Within r²SCAN, C substituting for Al in an off-center position in Al3Ni (space group Pnma, No. 62) (the 8d Al site) (remark: not checked against measurements) is found to have a formation energy relative to the most stable C site in the extreme Al-rich limit, where a native defect has zero formation energy of 1.97 eV, a formation energy relative to the most stable C site in the extreme Ni-rich limit, where a native defect has zero formation energy of 0.81 eV and a formation energy above that of the most favorable C site, for chemical potentials at the middle of their allowed range of 1.13 eV.

a rearranged configuration of clean monoclinic ZrO2(001) after HCl adsorption at 8.4 molecules/nm² (1.07 nm^2 surface supercell) was studied in r2SCAN+rVV10 (remark: a rebuilt layer, which a real surface needn't reach), where its E_v of the slab's upper half relative to E_vac equals -8.23 eV and its local LUMO energy in the slab's upper half (vacuum level as zero) equals -4.47 eV.

Within r²SCAN, aluminum substituting for indium together with added fluorine near the amorphous HfO2/amorphous In2O3 interface (depth in a-In2O3 = 0.3 Å, relative to interface 1) (remark: one site in one model; shallow levels aren't counted; the passivant doesn't stay bonded at the defect; its depth differs with its charge) is found to have a stable defect charge at E_F − E_V = 0, with E_V that of a-In2O3 of 0.00 e and a q at E_F = E_CBM of amorphous In2O3 of -1 e.

Within LAK on r2SCAN geometries, an O atom (bonded to 2 In, 1 Ga and 1 Zn; 3.95 Å from the defect) at an O vacancy (charge +2; the missing O was bonded to 2 In and 1 Zn; nearest metals In at 1.7 Å, In at 2.4 Å, Zn at 2.8 Å, Ga at 3.1 Å and Zn at 3.5 Å) in amorphous In-Ga-Zn oxide (In:Ga:Zn = 2:1:2) (remark: such values missed their lab check; a learned potential made the glass) is found to have a ¹⁷O NMR quadrupolar coupling parameter C_Q of 3.12 MHz.

The band of the O-H stretch of OH bonded to Hf and Si (2 modes per cell) at the reacting site after the step O-H* + HfCl4 → O-HfCl3* + HCl on silicon (111) surface terminated with one OH group per outermost atom (supercell cross-section 1.2 nm²) was studied in GGA-PBEsol (remark: not checked against measurements; an idealized termination; the product may have lower forms), where its out-of-plane IR intensity per cell equals 42 km/mol.

Within r2SCAN on r2SCAN+rVV10 geometries, a slab model of the orthorhombic Pca21 HfO2 (111) surface (free-standing, 5 cation layers) (c as polar axis, N and F replacing O on the (+) and (−) surfaces respectively, 1 each per 45 Å² cell) (remark: not checked against measurements) is found to have an energy change from the bare film (per pair of charges put on the faces, taking up HF and NH3 and giving off H2O, negative if favorable) of -0.032 eV and a difference in vacuum energy level, positively poled face minus negatively poled face of -0.30 eV.

A defect pair of a F dopant on an O site and a Hf-site vacancy (F_O–V_Hf) in hafnon (HfSiO4) (defect charge 0, electron spin 1/2, point symmetry ~C1) was studied in r2SCAN on HSE06 geometries (remark: this charge is never the stable one), where its total spin population on the F atoms equals 0.00 electrons, its total spin population on the Hf atoms equals -0.01 electrons, its total spin population on the O atoms equals 1.02 electrons and its total spin population on the Si atoms equals -0.01 electrons.

An O atom (bonded to 1 In and 2 Ga; 3.61 Å from the defect) at interstitial H (charge +1; as a hydroxyl; nearest metals Ga at 2.4 Å, Ga at 2.5 Å, Ga at 2.5 Å, Ga at 2.6 Å and In at 3.2 Å) in In-Ga-O in the amorphous phase (In:Ga at. ratio 1:1) was studied in HSE06 on r2SCAN geometries (remark: such values missed their lab check; a learned potential made the glass; the sign means little, as η is near 1), where its ¹⁷O NMR quadrupolar coupling parameter C_Q equals 5.40 MHz.

the pre-reaction complex of the gas-phase insertion TaF5 + SiHCl → Ta(SiHClF)F4 (S = 0) was studied in PW6B95-D3(BJ)//ωB97X-D3(BJ) (remark: not checked against measurements), where its enthalpy change from the free reactants at 298 K equals -85.0 kJ mol⁻¹.

The reaction Zr* + CH3CN(g) → Zr(CH3CN)* at a top Zr atom (originally bonded to 6 F; already out on the surface, 6.4 Å from its lattice site) on fluorinated monoclinic ZrO2(-111), with 18.0 F per nm² (in a rebuilt form of the surface, 1.33 nm² cell) was studied in RPBE//r2SCAN+rVV10 (remark: not checked against measurements; includes a rearrangement of the surface; the surface has many rebuilt forms, and lower ones may exist; the surface is metastable, as it has a lower form), where its ligand-uptake reaction energy equals -0.12 eV.

the first transition state in the aqueous cleavage of the Si-N bond of SiF2-NH in the ring SiF2NH(SiH2NH)3 (a cluster model of silicon nitride) by acid hydrolysis with H3O⁺ (3 further explicit waters, etchant at 1 mol/L, associative path; at this point: Si-O forms) was studied in B3LYP-D4/C-PCM, where its Si-N bond distance (bond to the leaving group) equals 1.784 Å, its magnitude of the imaginary vibrational frequency equals 30 cm⁻¹, its Si-O distance (forming bond) equals 3.233 Å and its angle between the incoming and leaving groups at the reaction center equals 79 degrees.

Within r²SCAN, TaAl3 (space group I4/mmm, No. 139) (D0₂₂, shear (110)/[1-11], all other stress components relaxed) (remark: past the first instability in r2SCAN) is found to have a shear-induced dilatation at 21% shear strain of 2.6 % and a shear-induced dilatation at 24.5% shear strain of 3.4 %.

Within HISS, a Pd dopant on a Mg site (Pd_Mg) in periclase (MgO) (total magnetic moment 1 μB for q = -1 and 0 μB for q = -2) (remark: this method missed its lab check) is found to have a double acceptor level (2-/-) above E_v of 6.72 eV and a double acceptor level (2-/-) below E_c of 1.09 eV.

The etch step (*Si)SiCl3 → *SiCl + SiCl2(g) (SiCl2 leaving; once the site has reacted with 2 Cl2) on Cl-covered Si0.5Ge0.5(100) surface (2×1, 1 Cl on each dimer atom) (reactive Si, pre-reaction bond lengths Cl 2.05, Cl 2.05, Cl 2.06, Si 2.46 Å, 2.06 Å and 2.46 Å bonds broken, 1.22 nm² supercell) was studied in HSE06-D3(BJ)//r2SCAN+rVV10 (remark: r2SCAN+rVV10 missed its lab check on barriers; includes the strain of a crowded layer; one random arrangement of the alloy), where its forward barrier height ΔE‡ equals 0.81 eV and its largest forward energy span between any two states of the reaction profile, including desorption equals 1.18 eV.

Within rev-vdW-DF2, solid Mg(C13H19N2)2 (C13H19N2 has SMILES CC(C)N=c1cccccc1[N-]C(C)C) (molecular solid crystallizing in P21/c, primitive cell containing 4 formula units) (remark: this method missed its lab check on differences between like compounds; this functional's sublimation energies depend on the pseudopotentials) is found to have a sublimation energy excluding zero-point and thermal contributions of 166.8 kJ mol⁻¹, a sublimation enthalpy at 298 K from the static energy with a −2RT correction of 161.8 kJ mol⁻¹, a cohesive energy of the crystal relative to unrelaxed molecules of 171.0 kJ mol⁻¹ and a negative of the monomer deformation energy in the crystal (−E_def) of -4.2 kJ mol⁻¹.

A Zn atom (bonded to 4 O; 3.48 Å from the defect) at an O vacancy with one H 3.9 Å away (charge -1; as H on metal; the missing O was bonded to 4 Zn; the metals nearest to the vacant site are Zn at 1.6 Å, Zn at 1.8 Å, Zn at 1.9 Å, Zn at 2.1 Å and Zn at 2.9 Å) in amorphous Ga-Zn oxide (Ga:Zn = 1:2) was studied in LAK on r2SCAN geometries (remark: such values missed their lab check; a learned potential made the glass; it may ionize in a larger cell; metals trap two of the electrons, and in HSE06 such forms are almost never as stable as charge +1), where its ⁶⁷Zn quadrupole coupling constant (C_Q) equals 9.6 MHz.

amorphous Ir50Ti50 (melt-quenched, atoms at rest) was studied in LDA + Kubo-Greenwood on PBEsol geometries (remark: the same calculation in r2SCAN missed its lab check on glasses; a learned potential made the glass), where its resistivity at 0 K equals 183 μΩ-cm.

Within harmonic transition-state theory on rev-vdW-DF2, the surface reaction BH3(ads) + I(ads) → BH2(ads) + HI(ads) on Mo(321) bearing 6.3 preadsorbed I per nm² (cell cross-section 1.11 nm^2) (remark: this method missed its lab check on clean surfaces' barriers; an adsorbed state may be short-lived; the barrier may be too high, as the path starts above the reactants' lowest state; the layer rearranges into a higher form than its reference, and a lower one may exist) is found to have a log10 of the reverse rate coefficient in s⁻¹ per surface site at 300 °C, for unit coverages of the reacting species of 5.5.

The nearest metal to an H on metal at interstitial H (charge -1) in amorphous In2O3 was studied in r²SCAN (remark: such values missed their lab check, which had only other elements; a learned potential made the glass; some sites aren't minima in HSE06; some sites include a lasting rearrangement of the glass; most sites probably have a lower form), where its average of abs(C_Q) for indium-115 over the 3 sites where it is bound to 6 O and 1 H equals 187 MHz.

CH3C(CH3)NCH(ads) → CH3C(CH2)NCH(ads) + H(ads) on NiSi(010) (Ni/Si termination, b < a < c) was studied in harmonic transition-state theory on r2SCAN+rVV10//rev-vdW-DF2 (remark: the same calculation in rev-vdW-DF2 missed its lab check on barriers), where its log10 of the rate constant of the forward reaction in s⁻¹ at 200 °C equals 4.9, its log10 of the rate constant of the forward reaction in s⁻¹ at 300 °C equals 6.4, its log10 of the rate constant of the forward reaction in s⁻¹ at 400 °C equals 7.4 and its log10 of the reverse rate coefficient in s⁻¹ per surface site at 300 °C, for unit coverages of the reacting species equals 2.2.

Within HSE, a Zn dopant on an Y site (Zn_Y) in cubic Y2O3 (charge +2, spin 3/2, on the Y site with 6 O at a mean 2.28 Å, about C3 symmetry, nucleus: O with 4 Y at 2.24 to 2.35 Å, 2.73 Å from the atom with the most spin, mean of 3 alike) (remark: a lower, rearranged state exists; the ground state is unsure) is found to have a smallest-magnitude principal value of the ¹⁷O hyperfine tensor of 0.85 MHz, a ¹⁷O HFC principal value A_ii (second largest in magnitude) of 0.94 MHz, a ¹⁷O HFC principal value A_ii (greatest in magnitude) of -12.7 MHz and a core correction A_1c to the ¹⁷O Fermi-contact hyperfine coupling of 3.84 MHz.

the vapor-phase conversion of Ru(CH2CHCH2)2 into RuH(CH2CHCH2)2(NH2) via NH3 oxidative addition was studied in transition-state theory with Eckart tunneling on CCSD(T)//ωB97X-D3(BJ) (remark: the same calculation in ωB97M-V missed its lab check on rates; may be far slower at low pressure; its basis overbinds saddles with such heavy atoms, so the barrier is probably too low), where its log10 rate constant (cm3 molecule-1 s-1, 100 °C, high-P limit) equals -14.3, its log10 rate constant (cm3 molecule-1 s-1, 200 °C, high-P limit) equals -14.2, its log10 rate constant (cm3 molecule-1 s-1, 300 °C, high-P limit) equals -14.1 and its log10 rate constant (cm3 molecule-1 s-1, 400 °C, high-P limit) equals -14.0.

Within r2SCAN ΔSCF on r2SCAN+rVV10 geometries, a surface Ru atom (bonded to 9 Ru, and to O of the adsorbate; 0.1 Å above the adsorbate-free surface's top heavy atom) beside intact adsorbed Hf(MeCp)2Me(OMe) on uncovered (0001) face of ruthenium (adsorption density 0.63 nm⁻²) (remark: its lab check passed, but had no case like this; partly dissociated, with a bond stretched by over 18%; at best metastable, as a reacted form is lower) is found to have an E_B(Ru 3d5/2) (E_F = 0, calibrated to one experimental line) of 279.82 eV, a Ru 3d5/2 core-level shift with respect to the substrate line of -0.18 eV, an initial-state term of ΔE_B(Ru 3d5/2) relative to the substrate line of -0.15 eV and a final-state (screening) contribution to the Ru 3d5/2 binding energy shift from the substrate line of -0.03 eV.

Within RPBE at r2SCAN's lattice, a defect pair of a F dopant on a N site and a Sn dopant on a Ga site (F_N–Sn_Ga) in hexagonal GaN (charge +1, C1 but nearly Cs symmetry, atom: the defect's F, with 3 Ga as neighbours) is found to have an Einstein wavenumber ν̃_E in the stiffest direction with the remaining atoms held fixed of 339 cm⁻¹.